Calculated properties

When Cu2ZnGeTe3S in Cm is calculated with HSE06 with spin–orbit coupling, the Seebeck coeff. (intrinsic, 3rd most conductive direction, 300 K) is -509 uV/K, the Seebeck coeff. (intrinsic, 3rd most conductive direction, 600 K) is -298 uV/K and the Seebeck coeff. (intrinsic, 3rd most conductive direction, 900 K) is -216 uV/K.
We ran r²SCAN on Sc₃As₂S in P3̄m1 and found that its ħω_ph at 50% of cumulative ρ(77 K) is 22 meV.
When the mercury zinc sulfide HgZnS₂ in I4̄2d is calculated with r2SCAN with spin–orbit coupling (remark: The undoped crystal's own electrons and holes change the coefficient by 10 μV/K or more up to 10¹⁸ per cm³ at 900 K, and the second set's often at heavier doping and lower temperature too. Those values hang on the gap, and on giving electrons and holes the same relaxation time. r2SCAN usually makes a gap too narrow. HSE06 gives these bands a gap of 1.62 eV), the undoped Seebeck coefficient at 600 K in the density-of-states scattering model is -799 uV/K and the undoped Seebeck coefficient at 900 K in the density-of-states scattering model is -521 uV/K.
When p-type conduction in HgAg₂GeTe₂Se₂ in Fmm2 is calculated with r2SCAN with spin–orbit coupling (remark: The undoped crystal's own electrons and holes change the coefficient by 10 μV/K or more up to 10¹⁹ per cm³ at 300 K, up to 10²⁰ at 600 K and up to 10²⁰ at 900 K, and the second set's often at heavier doping and lower temperature too. Those values, of which some even have their sign reversed, hang on the overlap, and on giving electrons and holes the same relaxation time. r2SCAN can close a real gap. HSE06 gives these bands a gap of 0.20 eV), the thermopower at 300 K for a doping level of 1e+18 cm⁻³ is -18 uV/K, the thermopower at 300 K for a doping level of 1e+19 cm⁻³ is 124 uV/K, the thermopower at 300 K for a doping level of 1e+20 cm⁻³ is 134 uV/K and the thermopower at 300 K for a doping level of 1e+21 cm⁻³ is 58 uV/K.
We ran r2SCAN with spin–orbit coupling on p-type conduction in ZnHfPN in R3̄m (remark: The undoped crystal's own electrons and holes change the coefficient by 10 μV/K or more up to 10¹⁹ per cm³ at 600 K and up to 10²⁰ at 900 K, and the second set's often at heavier doping and lower temperature too. Those values hang on the gap, and on giving electrons and holes the same relaxation time. r2SCAN usually makes a gap too narrow. HSE06 gives these bands a gap of 0.78 eV) and found that its peak relaxation-time-normalized power factor at 300 K with S at least 100 μV K⁻¹ in absolute value is 7.3 ×10¹⁰ W/(m K² s).
When Li2In in Cmcm is calculated with r²SCAN, the a-axis plasma energy is 5.5 eV, the ħω_p,b is 4.4 eV and the plasma frequency ω_p along c is 6.2 eV.
We ran r²SCAN on the yttrium nickel aluminum sulfide Y₃NiAlS₇ in P6₃ (evaluated at temperature T = 600 K) and found that its 50% thermal conductivity accumulation frequency is 43 cm-1 and its 90% thermal conductivity accumulation frequency is 101 cm-1.
When InSiO₃ in P3̄1m (evaluated at temperature T = 600 K) is calculated with r²SCAN, the 50% thermal conductivity accumulation frequency is 56 cm-1 and the 90% thermal conductivity accumulation frequency is 174 cm-1.